Simulation summary

We ran r2SCAN on a near-interfacial H_i defect in the SiO2-on-Si(001) structure (model #2) (7.0 Å into the Si from interface 2, bonded to 2 Si at charge +1, bonded to 1 Si at charge -1) (remark: one site in one model; its depth differs with its charge; the same calculation in HSE06 missed its lab check) and found that its transition level above valence band of Si (+1/-1) is 0.54 eV.